crystal & case & theory & remark & result \\
\hline
atomic hydrogen (one atom) on freestanding 1L 1H-WSe2 with one vacancy in the top Se sublayer & landing geometry for approach from above & r2SCAN+rVV10 & - & out-of-plane height above the sheet mid-plane 0.97 Å; Bader net charge Q_H -0.41 e; H magnetic moment integrated in the PAW sphere 0.00 Bohr magnetons; shortest distance between the guest H and the W atoms of the sheet 1.91 Å; maximum displacement of the membrane atoms 0.16 Å; total spin magnetic moment 1 Bohr magnetons \\
H-passivated Si(110) (initially one H per top-layer Si) with HCl added at a coverage of 4.8 nm⁻² & recoil ejection of SiHCl2 from the surface, 4.862 eV center-of-mass recoil of SiHCl2 along the outward normal, with its Si atom 1.91 Å below the highest atom and 1 Si-Si bond to the substrate, cell area 1.25 nm², T = 0 K, one trajectory & r2SCAN molecular dynamics & may be off, as the trajectory didn't conserve energy well & max. SiHCl2 restoring force 1.97 eV/Å; upward displacement of the SiHCl2 at maximum restoring force 1.30 Å; emission angle θ with respect to the surface normal as the SiHCl2 comes clear 88 degrees; tangential translational energy of the SiHCl2 fragment as it breaks free of the surface 0.26 eV; kinetic energy of the SiHCl2 group about its centre of mass as it comes free 0.09 eV; lattice kinetic energy as the departing SiHCl2 clears the slab 0.55 eV \\
hydrogenated amorphous Si network (H12Si108) in which 10% of the atoms are H & reaction Si-Si + HCl → Si-Cl + H-Si of one molecule with one Si-Si bond, one 2.29 Å bond taken as representative, with the attacked Si bonded to 1 H and 3 Si and the leaving Si bonded to 4 Si at angles of 103°, 113° and 123° to the bond & PBE0-D3(BJ) on r2SCAN+rVV10 geometries & a learned potential made the glass; the attacked bond doesn't fully break & calculated transition-state band gap at Γ 2.19 eV; calculated product-state energy gap of the cell at the Gamma point 2.10 eV \\
a shorted capacitor of polar (Pca21) Hf0.5Zr0.5O2 (001) between Ni(111) electrodes & 8 cation planes thick, ordered alloy, fcc Ni strained to fit the film, abrupt single-domain model, polarization counted from cubic fluorite & RPBE on r2SCAN+rVV10 geometries & the same calculation in HSE06 missed its lab check & electron Schottky barrier height with polarization pointing away from the interface 1.64 eV; Φ_n (P pointing toward the interface) 2.32 eV; Schottky barrier for holes Φ_Bp (P away from the contact) 2.53 eV; hole barrier height for polarization directed toward the interface 1.84 eV \\